Simulation summary

## Ta2Nb3C5 (Immm), -1.5% uniaxial strain along [100]
PBEsol results
density of electronic states g(E) within roughly 0.2 eV on either side of the Fermi level: 0.325 states/eV per atom
strain energy per atom: 4.217 meV per atom
uniaxial tensile stress (negative in compression): -8.031 GPa

## L10 TiGa (P4/mmm), uniaxially strained by +2.4% along [001]
r2SCAN results
density of electronic states g(E) within roughly 0.2 eV on either side of the Fermi level: 0.608 states/eV per atom
average electron speed at the Fermi level: 4.740 10⁵ m/s
strain energy per atom: 3.513 meV per atom
uniaxial tensile stress (negative in compression): 3.374 GPa

## MnCoB2 (Pmn21)
revPBE results
density of electronic states g(E) within roughly 0.2 eV on either side of the Fermi level: 0.495 states/eV per atom
spin polarization P close to the Fermi level: -46.84 %
largest single-site spin moment (m_max): 1.773 μ_B

## Bi1 Ca1 Tl1 (F-43m)
r2SCAN results
remark: doubtful
density of electronic states g(E) within roughly 0.2 eV on either side of the Fermi level: 0.408 states/eV per atom